Calculated properties

HSE predicts that Ti on Hf's site in HfZrO4 (Pc) (net spin 0 μB at charge 0 and 1 μB at charge -1) (remark: such energies were too low in their lab check) has a vertical PL energy, conduction band electron captured by the defect at q = 0 of 0.79 eV and a vertical absorption energy for exciting an electron from the defect at charge -1 to the conduction band of 2.99 eV.

HISS predicts that N on C's site next to a vacancy of Si in 4H-SiC (P63mc) (on the hexagonal site of C and the quasi-cubic site of Si, net spin 2 μB at charge -1 and 1 μB at charge -2) (remark: such values missed their lab check) has a vertical PL energy, conduction band electron captured by the defect at q = -1 of 0.61 eV, a vertical absorption energy for exciting an electron from the defect at charge -2 to the conduction band of 1.44 eV, a vertical emission energy for recombination of a valence band hole with the defect in charge state -2 of 2.24 eV and a vertical optical ionization energy, hole to the valence band, initial charge state -1 of 3.07 eV.

DD-r2SCAN predicts that Zr on Ga's site next to a vacancy of O in beta-Ga2O3 (C2/m) (on the Ga site with 6 O neighbours at a mean 2.00 Å and the O site with 4 Ga neighbours at a mean 2.01 Å, net spin 1 μB at charge +2 and 0 μB at charge +1, in a metastable form at charge +2 and +1) (remark: one charge is never the lowest (negative U); the pair isn't bound at some charges; the host also self-traps holes; such values missed their lab check) has a vertical emission energy for recombination of a valence band hole with the defect in charge state +1 of 1.83 eV and a vertical optical ionization energy, hole to the valence band, initial charge state +2 of 4.40 eV.

r²SCAN gives a H interstitial adjacent to a Zn-on-In substitution in bixbyite In$_{2}$O$_{3}$ (Ia$\bar{3}$) (on In bonded to 6 O at 2.19 Å on average, magnetization 1 μB per cell at charge +1 and 0 μB per cell at charge 0, not the lowest-energy form at charge +1) (remark: such energies were too low in their lab check) a vertical PL energy, conduction band electron captured by the defect at q = +1 of 1.12 eV.

r²SCAN gives a Ru-on-Ti substitution in rutile TiO$_{2}$ (P4$_{2}$/mnm) (total magnetic moment 3 μB for q = +1 and 2 μB for q = 0, metastable configuration at q = +1) (remark: depends on the cell's size; the host also self-traps holes; such energies were too low in their lab check) a vertical emission energy for recombination of a valence band hole with the defect in charge state 0 of 0.39 eV and a vertical optical ionization energy, hole to the valence band, initial charge state +1 of 1.87 eV.

HISS gives Ge on Si's site next to S on Si's site in diamond cubic Si (Fd-3m) (net spin 1 μB at charge +1 and 0 μB at charge 0) (remark: such values missed their lab check) a vertical PL energy, conduction band electron captured by the defect at q = +1 of 0.09 eV, a vertical absorption energy for exciting an electron from the defect at charge 0 to the conduction band of 0.14 eV, a vertical emission energy for recombination of a valence band hole with the defect in charge state 0 of 1.28 eV and a vertical optical ionization energy, hole to the valence band, initial charge state +1 of 1.33 eV.

HISS gives Cu on B's site in BN (F-43m) (net spin 1 μB at charge -1 and 0 μB at charge -2) (remark: such values missed their lab check) a vertical PL energy, conduction band electron captured by the defect at q = -1 of 1.97 eV, a vertical absorption energy for exciting an electron from the defect at charge -2 to the conduction band of 2.91 eV, a vertical emission energy for recombination of a valence band hole with the defect in charge state -2 of 3.75 eV and a vertical optical ionization energy, hole to the valence band, initial charge state -1 of 4.68 eV.

HISS gives an O vacancy adjacent to a C-on-O substitution in monoclinic HfO$_{2}$ (P2$_{1}$/c) (4-fold Hf-coordinated O site (mean distance 2.20 Å) and 3-fold Hf-coordinated O site (mean distance 2.08 Å), total magnetic moment 1 μB for q = +3 and 0 μB for q = +2, metastable configuration for q = +3) (remark: it has rearranged away from the named sites; one charge is never the lowest (negative U); such values missed their lab check) a vertical PL energy, conduction band electron captured by the defect at q = +3 of 2.81 eV and a vertical absorption energy for exciting an electron from the defect at charge +2 to the conduction band of 4.99 eV.